Relaxed structures from a DFT study of In at the Σ3 (110) twist grain boundary in bcc Mo

They can include metastable forms and reference structures, such as a clean host or a free molecule. Learned potentials proposed many of the starting structures, and made any amorphous part.

A periodic cell (InMo155), relaxed in r2SCAN with the first 24 atoms held:
156
Lattice="7.7178 5.4573 0 -7.7178 5.4573 0 -1.2939 -1.0299 29.1011" pbc="T T T"
Mo -3.859 4.106 0.008
Mo 3.859 4.106 0.008
Mo -3.859 6.834 0.008
Mo 3.859 6.834 0.008
Mo -1.278 2.285 0.075
Mo 1.276 3.164 0.08
Mo -1.278 5.014 0.075
Mo 6.44 5.014 0.075
Mo -6.442 5.892 0.08
Mo 1.276 5.893 0.08
Mo -1.278 7.742 0.075
Mo 1.276 8.621 0.08
Mo -3.873 1.317 26.81
Mo 1.288 2.204 26.816
Mo -3.873 4.046 26.81
Mo 3.845 4.046 26.81
Mo -6.43 4.932 26.816
Mo 1.288 4.933 26.816
Mo -3.873 6.774 26.81
Mo 1.288 7.661 26.816
Mo -1.293 0.379 26.88
Mo -1.293 3.108 26.88
Mo -1.293 5.836 26.88
Mo -1.293 8.565 26.88
Mo -0.001 1.367 2.284
Mo 2.573 2.282 2.269
Mo -2.574 3.186 2.271
Mo -0.002 4.096 2.282
Mo -5.145 5.01 2.27
Mo 2.573 5.011 2.27
Mo -2.576 5.914 2.27
Mo 5.142 5.915 2.27
Mo -0.001 6.824 2.283
Mo 2.574 7.74 2.27
Mo -2.575 8.644 2.27
Mo -0.002 9.553 2.282
Mo -1.29 2.287 4.495
Mo 1.286 3.191 4.496
Mo -3.861 4.102 4.49
Mo 3.857 4.103 4.491
Mo -1.29 5.016 4.497
Mo 6.427 5.015 4.497
Mo -6.433 5.919 4.494
Mo 1.285 5.918 4.494
Mo -3.861 6.831 4.49
Mo 3.856 6.831 4.491
Mo -1.29 7.745 4.495
Mo 1.286 8.648 4.496
Mo -0.005 1.379 6.724
Mo 2.571 2.288 6.724
Mo -2.581 3.2 6.724
Mo -0.005 4.108 6.722
Mo -5.146 5.017 6.725
Mo 2.572 5.018 6.725
Mo -2.578 5.931 6.719
Mo 5.139 5.929 6.722
Mo -0.004 6.838 6.725
Mo 2.569 7.743 6.721
Mo -2.58 8.656 6.723
Mo -0.004 9.566 6.723
Mo 1.283 3.203 8.946
Mo -3.864 4.112 8.945
Mo 6.425 5.024 8.949
Mo -6.437 5.931 8.95
Mo 1.282 5.929 8.948
Mo -1.292 7.756 8.95
Mo 1.283 8.66 8.95
Mo -1.291 2.295 8.953
Mo 3.853 4.114 8.954
Mo -1.294 5.025 8.95
Mo -3.865 6.842 8.957
Mo 3.854 6.843 8.958
Mo -0.005 1.394 11.149
Mo 2.571 2.304 11.171
Mo -2.586 3.205 11.173
Mo -0.006 4.121 11.162
Mo -5.148 5.026 11.174
Mo 2.564 5.025 11.179
Mo -2.581 5.935 11.171
Mo 5.135 5.931 11.176
Mo -0.007 6.851 11.163
Mo 2.566 7.755 11.175
Mo -2.577 8.669 11.181
Mo -0.009 9.578 11.167
Mo -1.307 2.343 13.348
Mo -6.414 5.922 13.341
Mo 1.269 3.209 13.376
Mo -3.866 4.095 13.429
Mo 3.85 4.096 13.432
Mo -1.289 5.061 13.364
Mo 6.432 5.065 13.384
Mo 1.272 5.933 13.376
Mo -3.859 6.832 13.43
Mo 3.841 6.822 13.437
Mo -1.289 7.78 13.37
Mo 1.27 8.658 13.38
In -0.017 1.3 15.662
Mo -2.656 2.224 15.738
Mo 2.549 3.071 15.744
Mo -0.022 4.109 15.679
Mo -2.597 4.928 15.738
Mo 5.128 4.905 15.74
Mo -5.095 5.758 15.745
Mo 2.566 5.8 15.748
Mo -0.016 6.756 15.681
Mo -2.6 7.645 15.738
Mo -0.012 9.405 15.692
Mo -5.155 3.054 15.754
Mo -1.295 3.082 17.932
Mo 3.844 4.002 17.95
Mo -6.453 4.929 17.936
Mo 1.263 4.929 17.949
Mo -1.295 8.541 17.95
Mo -1.334 0.354 17.998
Mo 1.301 2.2 17.999
Mo -3.872 4.001 17.969
Mo -1.307 5.833 17.952
Mo -3.865 6.729 17.964
Mo 3.835 6.73 17.965
Mo 1.274 7.639 17.956
Mo -0.014 1.282 20.179
Mo -2.586 2.203 20.179
Mo -5.163 3.106 20.165
Mo 2.561 3.104 20.175
Mo -0.017 4.016 20.167
Mo -2.578 4.917 20.166
Mo 5.131 4.919 20.177
Mo -5.154 5.82 20.177
Mo 2.561 5.827 20.172
Mo -0.015 6.74 20.169
Mo -2.586 7.654 20.173
Mo -0.012 9.466 20.168
Mo -1.295 0.38 22.404
Mo -3.868 1.291 22.395
Mo 1.271 2.194 22.399
Mo -1.297 3.108 22.406
Mo -3.868 4.021 22.404
Mo 3.848 4.021 22.409
Mo -6.445 4.923 22.401
Mo 1.272 4.923 22.398
Mo -1.297 5.837 22.405
Mo -3.87 6.749 22.395
Mo 1.273 7.652 22.4
Mo -1.297 8.566 22.404
Mo -0.01 1.297 24.62
Mo -2.579 2.2 24.621
Mo -5.154 3.114 24.607
Mo 2.564 3.115 24.608
Mo -7.728 4.027 24.622
Mo -0.011 4.026 24.621
Mo -2.58 4.93 24.619
Mo 5.138 4.928 24.619
Mo -5.155 5.845 24.61
Mo 2.561 5.847 24.614
Mo -0.011 6.755 24.619
Mo -2.576 7.655 24.625

A periodic cell (InMo155), relaxed in r2SCAN with the first 24 atoms held:
156
Lattice="7.7178 5.4573 0 -7.7178 5.4573 0 -1.2939 -1.0299 29.1011" pbc="T T T"
Mo -3.859 4.106 0.008
Mo 3.859 4.106 0.008
Mo -3.859 6.834 0.008
Mo 3.859 6.834 0.008
Mo -1.278 2.285 0.075
Mo 1.276 3.164 0.08
Mo -1.278 5.014 0.075
Mo 6.44 5.014 0.075
Mo -6.442 5.892 0.08
Mo 1.276 5.893 0.08
Mo -1.278 7.742 0.075
Mo 1.276 8.621 0.08
Mo -3.873 1.317 26.81
Mo 1.288 2.204 26.816
Mo -3.873 4.046 26.81
Mo 3.845 4.046 26.81
Mo -6.43 4.932 26.816
Mo 1.288 4.933 26.816
Mo -3.873 6.774 26.81
Mo 1.288 7.661 26.816
Mo -1.293 0.379 26.88
Mo -1.293 3.108 26.88
Mo -1.293 5.836 26.88
Mo -1.293 8.565 26.88
Mo -0.001 1.363 2.286
Mo 2.574 2.278 2.271
Mo -2.575 3.183 2.272
Mo -0.001 4.092 2.284
Mo -5.143 5.006 2.272
Mo 2.575 5.007 2.272
Mo -2.572 5.913 2.265
Mo 5.143 5.911 2.271
Mo -0.001 6.821 2.286
Mo 2.571 7.734 2.265
Mo -2.575 8.639 2.271
Mo -0.001 9.55 2.284
Mo -1.288 2.278 4.498
Mo 1.286 3.185 4.497
Mo -3.861 4.096 4.478
Mo 3.857 4.096 4.489
Mo -1.29 5.007 4.5
Mo 6.427 5.006 4.498
Mo -6.433 5.913 4.497
Mo 1.287 5.912 4.496
Mo -3.862 6.824 4.495
Mo 3.858 6.825 4.495
Mo -1.291 7.736 4.497
Mo 1.286 8.642 4.498
Mo -0.003 1.369 6.715
Mo 2.575 2.285 6.719
Mo -2.581 3.194 6.725
Mo 0 4.102 6.72
Mo -5.142 5.001 6.726
Mo 2.567 4.998 6.734
Mo -2.581 5.914 6.726
Mo 5.136 5.909 6.717
Mo -0.003 6.826 6.724
Mo 2.575 7.737 6.727
Mo -2.574 8.653 6.732
Mo -0.006 9.55 6.72
Mo -1.332 2.3 8.892
Mo 3.855 4.099 8.947
Mo -6.397 5.899 8.892
Mo 1.277 3.178 8.976
Mo -3.864 4.099 8.966
Mo -1.294 5.025 8.952
Mo 6.431 5.021 8.976
Mo 1.288 5.923 8.95
Mo -3.853 6.827 8.954
Mo 3.844 6.828 8.954
Mo -1.296 7.733 8.951
Mo 1.285 8.632 8.951
In -0.005 1.374 11.183
Mo 2.638 2.31 11.186
Mo -2.573 3.184 11.186
Mo -0.017 4.169 11.172
Mo -5.158 5.017 11.188
Mo 2.566 5.023 11.187
Mo -2.582 5.922 11.19
Mo 5.072 5.89 11.188
Mo -0.005 6.832 11.174
Mo 2.572 7.736 11.191
Mo -2.578 8.635 11.187
Mo 0.006 9.495 11.172
Mo 1.259 3.157 13.362
Mo -1.278 5.05 13.384
Mo 6.45 5.056 13.357
Mo 1.278 5.91 13.401
Mo -1.287 7.762 13.396
Mo 1.27 8.623 13.391
Mo -1.33 2.337 13.455
Mo -3.866 4.084 13.464
Mo 3.853 4.083 13.476
Mo -6.401 5.891 13.46
Mo -3.849 6.812 13.46
Mo 3.839 6.814 13.46
Mo -0.003 1.308 15.706
Mo 2.566 3.098 15.741
Mo -0.004 4.033 15.692
Mo -2.579 4.931 15.745
Mo 5.141 4.934 15.731
Mo -0.006 6.767 15.692
Mo -0.004 9.502 15.692
Mo -2.6 2.21 15.771
Mo -5.15 3.098 15.757
Mo -5.129 5.821 15.778
Mo 2.577 5.825 15.769
Mo -2.59 7.665 15.761
Mo -1.293 0.383 17.95
Mo 1.282 2.208 17.95
Mo 1.277 4.935 17.949
Mo -1.289 8.571 17.949
Mo -1.288 3.111 17.954
Mo -3.863 4.021 17.966
Mo 3.855 4.021 17.959
Mo -6.441 4.938 17.955
Mo -1.289 5.839 17.951
Mo 3.852 6.746 17.965
Mo -3.859 6.753 17.965
Mo 1.277 7.667 17.952
Mo -0.007 1.297 20.166
Mo -2.575 2.209 20.174
Mo -5.152 3.113 20.171
Mo 2.565 3.113 20.171
Mo -0.005 4.026 20.165
Mo -2.575 4.937 20.172
Mo 5.143 4.937 20.172
Mo -5.152 5.841 20.173
Mo 2.566 5.842 20.17
Mo -0.007 6.755 20.165
Mo -2.575 7.666 20.171
Mo -0.008 9.483 20.166
Mo -1.292 0.387 22.406
Mo -3.864 1.301 22.4
Mo 1.278 2.204 22.4
Mo -1.291 3.116 22.406
Mo -3.863 4.03 22.401
Mo 3.854 4.029 22.398
Mo -6.441 4.933 22.4
Mo 1.277 4.933 22.399
Mo -1.291 5.846 22.406
Mo -3.863 6.758 22.4
Mo 1.277 7.661 22.399
Mo -1.291 8.574 22.406
Mo -0.008 1.302 24.62
Mo -2.576 2.205 24.621
Mo -5.152 3.12 24.609
Mo 2.565 3.12 24.609
Mo -7.725 4.031 24.62
Mo -0.008 4.03 24.62
Mo -2.576 4.934 24.62
Mo 5.141 4.934 24.62
Mo -5.152 5.849 24.609
Mo 2.565 5.849 24.608
Mo -0.008 6.759 24.619
Mo -2.576 7.663 24.62

A slab (InMo155), relaxed in r2SCAN with the first 24 atoms held:
156
Lattice="7.7178 5.4573 0 -7.7178 5.4573 0 0 0 39.62" pbc="T T F"
Mo 1.286 2.173 17.513
Mo -3.873 4.019 17.513
Mo 3.845 4.019 17.513
Mo -6.432 4.901 17.513
Mo 1.286 4.902 17.513
Mo -3.873 6.747 17.513
Mo 3.845 6.748 17.513
Mo 1.286 7.63 17.513
Mo -1.294 3.096 17.575
Mo -1.294 5.824 17.575
Mo 6.424 5.825 17.575
Mo -1.294 8.553 17.575
Mo 2.565 3.096 19.814
Mo -5.153 5.824 19.814
Mo 2.565 5.825 19.814
Mo 2.565 8.553 19.814
Mo -0.017 2.171 19.882
Mo -2.57 4.021 19.882
Mo 5.148 4.021 19.882
Mo -0.017 4.9 19.882
Mo -2.57 6.75 19.882
Mo 5.148 6.75 19.882
Mo -0.017 7.628 19.882
Mo -0.017 10.357 19.882
Mo -0.011 1.278 6.5
Mo -2.583 2.185 6.5
Mo 2.562 3.096 6.501
Mo -0.011 4.007 6.5
Mo -2.583 4.914 6.5
Mo 5.135 4.914 6.5
Mo -5.156 5.825 6.501
Mo 2.562 5.825 6.501
Mo -0.011 6.736 6.5
Mo -2.583 7.642 6.5
Mo 2.562 8.553 6.501
Mo -0.011 9.464 6.5
Mo 1.276 2.186 8.619
Mo -1.296 3.096 8.621
Mo -3.869 4.006 8.619
Mo 3.849 4.006 8.619
Mo -6.442 4.915 8.619
Mo 1.276 4.915 8.619
Mo -1.296 5.825 8.621
Mo 6.421 5.825 8.621
Mo -3.869 6.734 8.619
Mo 3.849 6.734 8.619
Mo 1.276 7.644 8.619
Mo -1.296 8.553 8.621
Mo -0.011 1.276 10.858
Mo -2.581 2.187 10.858
Mo 2.563 3.096 10.859
Mo -0.011 4.005 10.858
Mo -2.581 4.915 10.858
Mo 5.137 4.915 10.858
Mo -5.155 5.825 10.859
Mo 2.563 5.825 10.859
Mo -0.011 6.734 10.858
Mo -2.581 7.644 10.858
Mo 2.563 8.553 10.859
Mo -0.011 9.463 10.858
Mo 1.276 2.183 13.091
Mo -1.295 3.096 13.097
Mo -3.866 4.008 13.09
Mo 3.852 4.008 13.09
Mo -6.442 4.912 13.091
Mo 1.276 4.912 13.091
Mo -1.295 5.825 13.097
Mo 6.423 5.824 13.097
Mo -3.866 6.737 13.091
Mo 3.852 6.737 13.091
Mo 1.276 7.641 13.091
Mo -1.295 8.553 13.097
Mo -0.01 1.279 15.316
Mo -2.579 2.184 15.316
Mo 2.564 3.096 15.305
Mo -0.01 4.008 15.316
Mo -2.579 4.913 15.316
Mo 5.139 4.913 15.316
Mo -5.153 5.825 15.305
Mo 2.565 5.824 15.304
Mo -0.009 6.736 15.316
Mo -2.579 7.641 15.316
Mo 2.565 8.553 15.305
Mo -0.01 9.465 15.316
Mo 1.28 1.279 22.077
Mo -1.294 3.096 22.086
Mo 1.28 4.007 22.08
Mo -3.868 4.912 22.075
Mo 3.85 4.914 22.075
Mo -1.294 5.824 22.092
Mo 6.424 5.824 22.093
Mo 1.28 6.736 22.077
Mo -3.869 7.641 22.081
Mo 3.849 7.642 22.08
Mo -1.295 8.551 22.087
Mo 1.281 9.465 22.08
Mo -0.005 2.183 24.308
Mo 2.567 3.099 24.294
Mo -2.582 4.007 24.308
Mo 5.136 4.007 24.31
Mo -0.007 4.91 24.304
Mo -5.155 5.825 24.302
Mo 2.564 5.823 24.302
Mo -2.583 6.735 24.305
Mo 5.137 6.738 24.305
Mo -0.005 7.641 24.308
Mo 2.565 8.554 24.298
Mo -0.009 10.366 24.3
Mo 1.279 1.275 26.523
Mo -1.298 3.097 26.54
Mo 1.277 4 26.541
Mo -3.866 4.912 26.54
Mo 3.848 4.915 26.531
Mo -1.296 5.823 26.536
Mo 6.427 5.828 26.539
Mo 1.279 6.733 26.53
Mo -3.872 7.639 26.538
Mo 3.85 7.645 26.536
Mo -1.295 8.552 26.532
Mo 1.282 9.465 26.54
Mo -0.011 2.184 28.78
Mo 2.559 3.089 28.759
Mo -2.581 4.004 28.765
Mo 5.137 4.005 28.754
Mo -0.011 4.917 28.759
Mo -5.152 5.823 28.779
Mo 2.567 5.829 28.763
Mo -2.58 6.732 28.765
Mo 5.135 6.734 28.764
Mo -0.012 7.637 28.765
Mo 2.566 8.549 28.758
Mo -0.004 10.376 28.761
Mo 1.277 1.275 31.022
Mo -1.28 3.09 30.993
Mo 1.286 4.015 30.998
Mo -3.883 4.918 30.995
Mo 3.846 4.908 30.988
Mo -1.309 5.802 31.028
Mo 6.415 5.81 31.004
Mo 1.277 6.733 30.975
Mo -3.86 7.655 31.004
Mo 3.864 7.663 31.028
Mo -1.292 8.556 30.987
Mo 1.269 9.45 30.998
Mo -0.016 2.197 33.135
Mo 2.574 3.111 33.114
Mo 0.078 4.981 33.11
Mo -5.147 5.81 33.135
Mo 5.118 6.647 33.101
Mo -2.563 6.819 33.101
Mo 2.477 8.482 33.11
Mo -0.02 10.352 33.114
Mo 5.136 4.005 33.158
Mo 2.565 5.795 33.157
Mo -0.01 7.668 33.156
In -2.582 4.005 33.705

A slab (InMo155), relaxed in r2SCAN with the first 24 atoms held:
156
Lattice="7.7178 5.4573 0 -7.7178 5.4573 0 0 0 39.62" pbc="T T F"
Mo 1.286 2.173 17.513
Mo -3.873 4.019 17.513
Mo 3.845 4.019 17.513
Mo -6.432 4.901 17.513
Mo 1.286 4.902 17.513
Mo -3.873 6.747 17.513
Mo 3.845 6.748 17.513
Mo 1.286 7.63 17.513
Mo -1.294 3.096 17.575
Mo -1.294 5.824 17.575
Mo 6.424 5.825 17.575
Mo -1.294 8.553 17.575
Mo 2.565 3.096 19.814
Mo -5.153 5.824 19.814
Mo 2.565 5.825 19.814
Mo 2.565 8.553 19.814
Mo -0.017 2.171 19.882
Mo -2.57 4.021 19.882
Mo 5.148 4.021 19.882
Mo -0.017 4.9 19.882
Mo -2.57 6.75 19.882
Mo 5.148 6.75 19.882
Mo -0.017 7.628 19.882
Mo -0.017 10.357 19.882
In -5.155 5.829 5.92
Mo -0.092 1.342 6.518
Mo -2.585 2.158 6.487
Mo 2.55 3.181 6.524
Mo -0.007 4.043 6.487
Mo -2.5 4.859 6.518
Mo 5.127 4.936 6.505
Mo 2.563 5.829 6.481
Mo -0.001 6.722 6.505
Mo -2.598 7.634 6.503
Mo 2.576 8.477 6.525
Mo 0.006 9.481 6.503
Mo 1.29 2.169 8.602
Mo -3.882 4.03 8.602
Mo 3.842 4.023 8.623
Mo -6.455 4.916 8.633
Mo 1.271 4.925 8.639
Mo -1.289 5.819 8.632
Mo 6.415 5.838 8.632
Mo -3.854 6.742 8.633
Mo 3.855 6.732 8.639
Mo 1.284 7.634 8.623
Mo -1.296 8.557 8.611
Mo -1.296 3.1 8.653
Mo -2.583 7.65 10.845
Mo -0.007 9.464 10.845
Mo -0.009 1.283 10.866
Mo -2.583 2.195 10.86
Mo 2.561 3.098 10.861
Mo -0.008 4.003 10.86
Mo -2.582 4.916 10.866
Mo 5.142 4.913 10.864
Mo -5.154 5.828 10.861
Mo 2.564 5.828 10.872
Mo -0.015 6.743 10.864
Mo 2.567 8.558 10.861
Mo 1.276 2.186 13.09
Mo -1.295 3.098 13.103
Mo -3.866 4.011 13.09
Mo 3.855 4.006 13.087
Mo -6.439 4.916 13.085
Mo 1.276 4.914 13.095
Mo -1.298 5.831 13.092
Mo 6.426 5.822 13.092
Mo -3.869 6.738 13.085
Mo 3.852 6.74 13.095
Mo 1.273 7.648 13.087
Mo -1.295 8.556 13.111
Mo -0.009 1.279 15.318
Mo -2.577 2.185 15.313
Mo 2.565 3.095 15.306
Mo -0.011 4.01 15.313
Mo -2.579 4.916 15.317
Mo 5.136 4.917 15.323
Mo -5.153 5.826 15.301
Mo 2.565 5.826 15.3
Mo -0.007 6.735 15.323
Mo -2.578 7.644 15.313
Mo 2.564 8.556 15.306
Mo -0.011 9.465 15.313
Mo 1.281 1.279 22.077
Mo -1.293 3.096 22.089
Mo 1.281 4.008 22.077
Mo -3.868 4.913 22.077
Mo 3.85 4.912 22.078
Mo -1.293 5.825 22.09
Mo 6.424 5.824 22.09
Mo 1.281 6.736 22.078
Mo -3.868 7.641 22.077
Mo 3.85 7.641 22.077
Mo -1.293 8.553 22.089
Mo 1.282 9.465 22.077
Mo -0.005 2.183 24.305
Mo 2.566 3.095 24.298
Mo -2.581 4.008 24.305
Mo 5.137 4.008 24.305
Mo -0.005 4.912 24.304
Mo -5.152 5.824 24.298
Mo 2.566 5.824 24.298
Mo -2.581 6.736 24.304
Mo 5.137 6.736 24.304
Mo -0.005 7.641 24.305
Mo 2.566 8.553 24.298
Mo -0.005 10.369 24.304
Mo 1.281 1.275 26.533
Mo -1.293 3.095 26.534
Mo 1.281 4.004 26.534
Mo -3.867 4.915 26.533
Mo 3.851 4.915 26.533
Mo -1.293 5.824 26.534
Mo 6.425 5.824 26.534
Mo 1.281 6.732 26.533
Mo -3.867 7.644 26.534
Mo 3.851 7.644 26.534
Mo -1.293 8.552 26.534
Mo 1.282 9.461 26.534
Mo -0.007 2.185 28.763
Mo 2.566 3.095 28.762
Mo -2.578 4.005 28.763
Mo 5.139 4.005 28.763
Mo -0.007 4.913 28.763
Mo -5.151 5.824 28.762
Mo 2.566 5.824 28.762
Mo -2.578 6.734 28.763
Mo 5.139 6.734 28.763
Mo -0.007 7.642 28.763
Mo 2.566 8.552 28.762
Mo -0.007 10.371 28.763
Mo 1.28 1.276 31.005
Mo -1.292 3.095 31.005
Mo 1.28 4.004 31.006
Mo -3.865 4.914 31.005
Mo 3.853 4.914 31.005
Mo -1.292 5.823 31.005
Mo 6.425 5.823 31.005
Mo 1.28 6.733 31.005
Mo -3.865 7.642 31.006
Mo 3.853 7.642 31.006
Mo -1.292 8.552 31.005
Mo 1.28 9.462 31.006
Mo -0.006 2.184 33.132
Mo 2.567 3.095 33.132
Mo -2.579 4.005 33.132
Mo 5.139 4.005 33.132
Mo -0.006 4.913 33.131
Mo -5.151 5.823 33.132
Mo 2.567 5.823 33.132
Mo -2.579 6.734 33.132
Mo 5.139 6.734 33.131
Mo -0.006 7.641 33.132
Mo 2.567 8.552 33.132
Mo -0.006 10.37 33.132
